crystal; space group; case; theory; remark; result
non-crystalline In–Ga–Zn oxide with [In]:[Ga]:[Zn] = 1:3:2; -; "O atom (bonded to 2 Ga and 1 Zn; 3.73 Å from the defect) at an O vacancy with one H 3.9 Å away (charge -1; as H on metal; the missing O was bonded to 1 Ga and 3 Zn; the metals nearest to the vacant site are Ga at 1.6 Å, Zn at 1.6 Å, Ga at 2.0 Å, Ga at 3.2 Å and Ga at 3.3 Å)"; r2SCAN; "not checked against measurements; a learned potential made the glass; it may ionize in a larger cell; metals trap two of the electrons, and in HSE06 such forms are almost never as stable as charge +1; without the cell's charged background, about 0.2 eV higher per unit of positive charge; with the core hole its sign may differ"; "initial-state ΔBE(O 1s) vs. the O mean in the defect-free film 0.21 eV; defect-induced initial-state shift in the O 1s binding energy of the same atom -0.15 eV"
monoclinic HfO2; P2_1/c; O vacancy adjacent to an O vacancy, at O sites with 4 Hf neighbors (average 2.20 Å) and 3 Hf neighbors (average 2.08 Å), spin moment 0 μB in the +2 charge state and 1 μB in the +1 charge state, with the +2 charge state in a metastable structure; DD-r2SCAN; "the pair isn't bound at some charges; the host also self-traps holes; such values missed their lab check"; emission bandwidth at 0 K for hole capture by a center of charge +1 0.45 eV
amorphous HfSiO4; -; reaction Si-O + NH3 → Si-NH2 + H-O of one molecule with one Si-O bond, at one 1.59 Å bond picked as typical, with the attacked Si bonded to 4 O, and the leaving O to 1 Si and 1 Hf at an angle of 157° to the bond; rev-vdW-DF2 on r2SCAN+rVV10 geometries; "barely checked against measurements; a learned potential made the glass; probably about 0.2 eV too low, to judge by coupled cluster on molecules; the search is unsure in glasses with a metal; the attacked bond doesn't fully break; a higher saddle may lie on the way"; relative TS energy ΔETS (w.r.t. the gas-phase reactant and guest-free glass) 1.56 eV
amorphous In2O3; -; "In atom (bonded to 5 O and 1 H; to 6 O without the defect; 2.04 Å from the defect) at interstitial H (charge -1; as H on metal; nearest metals In at 1.9 Å, In at 2.0 Å, In at 2.8 Å, In at 3.0 Å and In at 3.3 Å)"; LAK on r2SCAN geometries; "such values missed their lab check, which had only other elements; a learned potential made the glass; usually not the lowest form at this charge"; ¹¹⁵In quadrupole coupling C_Q (eQV_zz/h) -209 MHz